{"compound": "orthorhombic LiAl₅ intermetallic", "space_group": "Cmcm", "method": "r2SCAN, from the optical spectrum", "plasma energy of the free electrons [eV]": 7.66}
{"compound": "orthorhombic Ge₄S₅", "space_group": "Cmcm", "method": "r2SCAN+D4", "calculated Kane energy of the transition across the least direct gap [eV]": 1.48}
{"compound": "triclinic Ca₄CrRhV₂O₁₂", "space_group": "P1̄", "method": "r2SCAN+U", "density [g/cm³]": 4.70, "energy above competing phases [meV/atom]": 51}
{"compound": "trigonal indium tin tantalum oxide (InSnTaO₆)", "space_group": "P321", "method": "DFT-r2SCAN", "volume [Å³ per atom]": 12}
{"compound": "tetragonal ordered LiMg₀.₅Cd₀.₅P", "space_group": "P4̄m2", "method": "TASK", "calculated excess of the least direct gap over the band gap in TASK [eV]": 0.17}
{"compound": "Tl2LuSc5Te10", "space_group": "C2/m", "method": "DFT-HSE06", "net moment [μB per atom]": 0.0}
{"compound": "orthorhombic RhPS", "space_group": "Pbca", "method": "HSE06, on the structure from r2SCAN+rVV10, of the electrons alone, at long wavelengths", "birefringence in HSE06": 0.046, "refractive index in HSE06": 3.704}
{"compound": "WTe2", "space_group": "P63/mmc", "system": "carriers: holes", "method": "a model fitted to full electron-phonon transport (PBEsol, on bands fitted to HSE06's, with spin-orbit coupling)", "best power factor with holes, as a mean over directions, by a model fitted to full matrix elements [μW/(cm K²)]": 46}
{"compound": "CSe2", "space_group": "I-42d", "system": "(110) surface", "method": "r2SCAN+rVV10", "surface energy [J/m²]": 0.2}
{"compound": "K3Au2", "space_group": "P42/mnm", "method": "DFT-r2SCAN", "resistivity at 300 K [μΩ cm]": 44}
{"compound": "triclinic yttrium zirconium tungsten nitride (Y₇ZrW₄N₁₆)", "space_group": "P1̄", "system": "(021̄) face", "method": "DFT-r2SCAN", "surface energy [J/m²]": 1.4}
{"compound": "orthorhombic dysprosium copper germanide (Dy₂Cu₂Ge₃)", "space_group": "Cmcm", "method": "phonons alone in r2SCAN, at 300 K", "mean free path of electrons at 300 K in r2SCAN [nm]": 9.7}